First-principles data

uncovered (110) face of molybdenum, band of the wag of CH2 bonded to C and three Mo (one mode per cell) at the reacting site before the step Et* + H* → C2H6 (earlier: C2H6 dissociates at a bond to H), computational cell 1.1 nm² in area / PBEsol (remark: such values missed their lab check in r2SCAN+rVV10) / harmonic frequency: 1137 cm^-1
bare m-HfO2(-111), gain peak (mostly the C-H stretch of CH3 bonded to Si) in the infrared difference spectrum (after less before, reacting groups only, field normal to the surface, 20 cm-1 line width) of the step SiMe3Cl → SiMe3* + Cl*, computational cell 1.3 nm² in area / r2SCAN+rVV10 (remark: such values missed their lab check in r2SCAN+rVV10; the product may have lower forms) / harmonic frequency: 3059 cm^-1
amorphous SiO2 with 4.1 OH per nm², band of the Si-O stretch of O bonded to Hf and Si (mixed with the Si-O stretch of OH bonded to Si; antisymmetric Hf-O stretch of O bonded to Hf and Si; the lower in wavenumber of 2 such; one mode per cell) at the reacting site after the step O-H* + O-HfCl3* → (O)2HfCl2* + HCl (earlier: HfCl4 binds at O-H and loses Cl as HCl), 1.5 nm² cell / r2SCAN+rVV10 (remark: such values missed their lab check in r2SCAN+rVV10; one small patch, and a learned potential made the glass; the product may have lower forms) / harmonic frequency: 987 cm^-1
β-Si3N4(0001) with 6.0 NH2/nm² and 6.0 NH/nm², band of the Si-N stretch of NH2 bonded to Si (mixed with the motion of the slab's own bonds; 6 modes per cell) at the reacting site after the step N-H* + MoF6 → N-MoF5* + HF, computational cell 1.5 nm² in area / r2SCAN+rVV10 (remark: such values missed their lab check in r2SCAN+rVV10; other bonds also changed, which the equation doesn't show; the product may have lower forms) / intensity-weighted band center in the harmonic approximation: 869 cm^-1 / harmonic freq. (deuterated, H → D): 825 cm^-1